Calculated properties

Calculations on TaMo₃W₂Al₂ (space group I4mm) with PBEsol yield a longitudinal sound velocity vl (polycrystalline) of 5.020 km/s, a vt (polycrystal) of 2.221 km/s and a θD from the mean sound velocity of 298.8 K.
With r2SCAN, we obtain for In₃Bi₃TeSe₅ (space group Cm) a longitudinal sound velocity vl (polycrystalline) of 2.324 km/s, a vt (polycrystal) of 1.195 km/s and a θD from the mean sound velocity of 126.5 K.
With r2SCAN, we obtain for Sc₃AlSe₄Te₂ (space group C2) a longitudinal sound velocity vl (polycrystalline) of 4.314 km/s, a vt (polycrystal) of 2.485 km/s and a θD from the mean sound velocity of 275.9 K.
With HISS, we obtain for RuSnPb (space group Ima2) a longitudinal sound velocity vl (polycrystalline) of 4.218 km/s, a vt (polycrystal) of 2.296 km/s and a θD from the mean sound velocity of 280.9 K.
With PBEsol, we obtain for ordered LaCuAl₀.₅Ga₂.₅ (space group Amm2) a longitudinal sound velocity vl (polycrystalline) of 4.744 km/s, a vt (polycrystal) of 2.720 km/s and a θD from the mean sound velocity of 338.9 K.
Calculations on ordered In₀.₅Al₀.₅As₀.₁₂₅P₀.₆₂₅Sb₀.₂₅ (space group P1) with PBEsol yield a longitudinal sound velocity vl (polycrystalline) of 5.023 km/s, a vt (polycrystal) of 2.757 km/s and a θD from the mean sound velocity of 313.1 K.
With PBEsol, we obtain for RuCo₄Ni₃ (space group Pmm2) a longitudinal sound velocity vl (polycrystalline) of 6.473 km/s, a vt (polycrystal) of 3.595 km/s and a θD from the mean sound velocity of 540.0 K.
With PBEsol, we obtain for Sr2RuH6 (space group Fm-3m) a longitudinal sound velocity vl (polycrystalline) of 4.691 km/s, a vt (polycrystal) of 2.755 km/s and a θD from the mean sound velocity of 399.4 K.
With MACE-MPA-0 (machine-learned potential), we obtain for L12 Ni₃Ge a longitudinal sound velocity vl (polycrystalline) of 5.771 km/s, a vt (polycrystal) of 3.050 km/s and a θD from the mean sound velocity of 450.6 K.
Calculations on ZrV₃Mo₂Ge₄ (space group Amm2) with PBEsol yield a longitudinal sound velocity vl (polycrystalline) of 6.154 km/s, a vt (polycrystal) of 3.367 km/s and a θD from the mean sound velocity of 453.2 K.
Calculations on In2AlGa2As4Sb (space group Cm) with PET-OMat-S+D3(BJ) (machine-learned potential) yield a longitudinal sound velocity vl (polycrystalline) of 4.384 km/s, a vt (polycrystal) of 2.439 km/s and a θD from the mean sound velocity of 272.2 K.
With PET-OMAD-S (machine-learned potential), we obtain for half-Heusler NaCdAs a longitudinal sound velocity vl (polycrystalline) of 3.831 km/s, a vt (polycrystal) of 2.179 km/s and a θD from the mean sound velocity of 253.1 K.
Calculations on ordered MgAl₀.₅Ga₁.₅O₄ (space group R3̄m) with PBEsol yield a longitudinal sound velocity vl (polycrystalline) of 7.779 km/s, a vt (polycrystal) of 4.149 km/s and a θD from the mean sound velocity of 636.0 K.
Calculations on ordered Zn₀.₅Cd₀.₅SiAs₂ (space group I4̄) with PBEsol yield a longitudinal sound velocity vl (polycrystalline) of 4.963 km/s, a vt (polycrystal) of 2.764 km/s and a θD from the mean sound velocity of 324.3 K.
With PET-OMat-S (machine-learned potential), we obtain for Cu3Au-type SnNi₃ a longitudinal sound velocity vl (polycrystalline) of 5.256 km/s, a vt (polycrystal) of 2.805 km/s and a θD from the mean sound velocity of 397.7 K.
With PBEsol, we obtain for Ag3Pd2Sn (space group C2) a longitudinal sound velocity vl (polycrystalline) of 4.120 km/s, a vt (polycrystal) of 1.844 km/s and a θD from the mean sound velocity of 243.0 K.
With rVV10, we obtain for antiperovskite Na₃TeH a longitudinal sound velocity vl (polycrystalline) of 4.031 km/s, a vt (polycrystal) of 2.447 km/s and a θD from the mean sound velocity of 290.3 K.
With PBEsol, we obtain for ordered LaInZnTe₀.₅Se₂.₅ (space group Pm) a longitudinal sound velocity vl (polycrystalline) of 2.889 km/s, a vt (polycrystal) of 1.685 km/s and a θD from the mean sound velocity of 179.8 K.
Calculations on MgLaAgIn (space group F4̄3m) with PET-MAD-S 1.6 (machine-learned potential) yield a longitudinal sound velocity vl (polycrystalline) of 3.131 km/s, a vt (polycrystal) of 1.042 km/s and a θD from the mean sound velocity of 121.0 K.
With PET-OMAD-S (machine-learned potential), we obtain for ordered In₀.₂₅Al₀.₃₇₅Ga₀.₃₇₅P₀.₇₅Sb₀.₂₅ (space group Cm) a longitudinal sound velocity vl (polycrystalline) of 5.092 km/s, a vt (polycrystal) of 2.731 km/s and a θD from the mean sound velocity of 316.9 K.
With r2SCAN+D3(BJ), we obtain for KH (space group Fm-3m) a longitudinal sound velocity vl (polycrystalline) of 4.520 km/s, a vt (polycrystal) of 2.772 km/s and a θD from the mean sound velocity of 326.1 K.
Calculations on Ni₃Pt₃Al₂ (space group Fmmm) with PBEsol yield a longitudinal sound velocity vl (polycrystalline) of 5.215 km/s, a vt (polycrystal) of 2.757 km/s and a θD from the mean sound velocity of 391.8 K.
With BEEF-vdW, we obtain for ordered Cs₀.₅Rb₀.₅VN₂ (space group F4̄3m) a longitudinal sound velocity vl (polycrystalline) of 6.054 km/s, a vt (polycrystal) of 3.129 km/s and a θD from the mean sound velocity of 395.0 K.
Calculations on Li₄Sr₂AsPH₂ (space group Amm2) with r2SCAN yield a longitudinal sound velocity vl (polycrystalline) of 5.229 km/s, a vt (polycrystal) of 3.244 km/s and a θD from the mean sound velocity of 415.6 K.
With MACE-MPA-0 (machine-learned potential), we obtain for Al2In4N5As (space group Cm) a longitudinal sound velocity vl (polycrystalline) of 5.684 km/s, a vt (polycrystal) of 2.962 km/s and a θD from the mean sound velocity of 393.7 K.
With PBEsol, we obtain for FeIr₅ (space group Cm) a longitudinal sound velocity vl (polycrystalline) of 5.165 km/s, a vt (polycrystal) of 2.780 km/s and a θD from the mean sound velocity of 386.5 K.
Calculations on TiVRhGa (space group F4̄3m) with MACE-MPA-0 (machine-learned potential) yield a longitudinal sound velocity vl (polycrystalline) of 6.216 km/s, a vt (polycrystal) of 3.401 km/s and a θD from the mean sound velocity of 465.8 K.
Calculations on ZnAlGaSiAs₄ (space group I4̄) with PBEsol yield a longitudinal sound velocity vl (polycrystalline) of 5.304 km/s, a vt (polycrystal) of 3.035 km/s and a θD from the mean sound velocity of 357.8 K.
With PBEsol, we obtain for ordered BaLaSb₀.₅As₀.₅ (space group Cmcm) (remark: doubtful: it relaxed to a cell whose proportions differ from the given one's by over 8%) a longitudinal sound velocity vl (polycrystalline) of 3.082 km/s, a vt (polycrystal) of 1.621 km/s and a θD from the mean sound velocity of 166.2 K.
With PET-OMat-S (machine-learned potential), we obtain for ordered In₀.₁Ga₀.₅Al₀.₄P₀.₆Sb₀.₄ (space group Cm) a longitudinal sound velocity vl (polycrystalline) of 5.013 km/s, a vt (polycrystal) of 2.863 km/s and a θD from the mean sound velocity of 324.3 K.
With r2SCAN, we obtain for cesium sodium yttrium chloride (space group Fm3̄m) a longitudinal sound velocity vl (polycrystalline) of 3.531 km/s, a vt (polycrystal) of 2.019 km/s and a θD from the mean sound velocity of 212.8 K.
With MACE-MPA-0 (machine-learned potential), we obtain for LiMoOsAl (space group F-43m) a longitudinal sound velocity vl (polycrystalline) of 6.006 km/s, a vt (polycrystal) of 3.164 km/s and a θD from the mean sound velocity of 438.8 K.